Calculated properties

We ran r2SCAN+rVV10 on MgCuLiSiSe₄ (I4̄) and found that its net magnetization is 0.00 Bohr magnetons per atom. We ran r²SCAN on Pd₂Ti₅C₄ (R3̄m) and found that its net magnetization is 0.00 Bohr magnetons per atom. When CuFeTiSb (F4̄3m) is calculated with r²SCAN, the net magnetization is 0.00 Bohr magnetons per atom. When HgCuSI (Pna2₁) is calculated with r2SCAN+rVV10, the net magnetization is 0.00 Bohr magnetons per atom. When Be₈Se₉ (Cm) is calculated with r2SCAN+rVV10, the net magnetization is 0.00 Bohr magnetons per atom. When Zr2(CN2)N2 (P-3m1) is calculated with HSE06, the net magnetization is 0.00 Bohr magnetons per atom. When AlBa₂Se₃ (R3̄c) is calculated with r2SCAN+rVV10, the net magnetization is 0.00 Bohr magnetons per atom. When GaPt₂Se₆ (C2/m) is calculated with r2SCAN+D4, the net magnetization is 0.00 Bohr magnetons per atom. When SrSO₄ (strontium sulphate) (Ia3̄d) is calculated with PBEsol, the net magnetization is 0.00 Bohr magnetons per atom. We ran PBEsol on Zr₂NaN₃ (Immm) and found that its net magnetization is 0.00 Bohr magnetons per atom. We ran r²SCAN on SrCuZnGaSe2S2 (P31) and found that its net magnetization is 0.00 Bohr magnetons per atom. When TaHf₂Mg₂LiN₆ (Fddd) is calculated with PBEsol, the net magnetization is 0.00 Bohr magnetons per atom. When Cs₃KSO₄Te (P2₁/m) is calculated with HSE06, the net magnetization is 0.00 Bohr magnetons per atom. We ran r²SCAN on La2Hf3NTe2 (I4/mmm) and found that its net magnetization is 0.00 Bohr magnetons per atom. We ran r²SCAN on Sb₂O₃ (diantimony trioxide) (Cmcm) and found that its net magnetization is 0.00 Bohr magnetons per atom. We ran HSE06 on Sc₂La₃Si₃O₉N₃ (R3̄c) and found that its net magnetization is 0.00 Bohr magnetons per atom. When Cu₂MgSi₂ (I4/mmm) is calculated with PBEsol, the net magnetization is 0.00 Bohr magnetons per atom. When SnAlLa₅BaO₂ (P4/mmm) is calculated with r2SCAN+rVV10, the net magnetization is 0.00 Bohr magnetons per atom. When Ba₉As₂Se₆ (Cmcm) is calculated with r²SCAN, the net magnetization is 0.00 Bohr magnetons per atom. We ran r2SCAN+rVV10 on ThLa₂ (Immm) and found that its net magnetization is 0.00 Bohr magnetons per atom. When NiCr₃Ru₄B₈O₂₄ (R3̄) is calculated with r²SCAN (remark: the magnetic order is undecided), the net magnetization is 0.15 Bohr magnetons per atom. We ran r²SCAN on Pt₃NiWV (Pmm2) and found that its net magnetization is 0.00 Bohr magnetons per atom. We ran r2SCAN+rVV10 on SrCO3 (R3m) and found that its net magnetization is 0.00 Bohr magnetons per atom. When Dy2O3 (Ia-3) is calculated with SCAN (remark: 4f moments left out), the net magnetization is 0.00 Bohr magnetons per atom. When MoW₁₂Ta₃N₂₄ (P3̄1m) is calculated with PBEsol, the net magnetization is 0.00 Bohr magnetons per atom. We ran r²SCAN on Cu₁₁S₉ (R3m) and found that its net magnetization is 0.00 Bohr magnetons per atom. When K2SnO2 (P212121) is calculated with r²SCAN, the net magnetization is 0.00 Bohr magnetons per atom. When YbCaS₂ (R3̄m) is calculated with r²SCAN, the net magnetization is 0.00 Bohr magnetons per atom. We ran r²SCAN on B₉C₂N₉ (R3m) and found that its net magnetization is 0.00 Bohr magnetons per atom. When LiMgZrTaN4 (C2) is calculated with r²SCAN, the net magnetization is 0.00 Bohr magnetons per atom. When GdAl23TiSi5O48 (Pm) is calculated with r²SCAN (remark: the magnetic order is undecided), the net magnetization is 0.09 Bohr magnetons per atom. We ran r2SCANh on MgSiAs₂ (magnesium silicon arsenide) (Pna2₁) and found that its net magnetization is 0.00 Bohr magnetons per atom.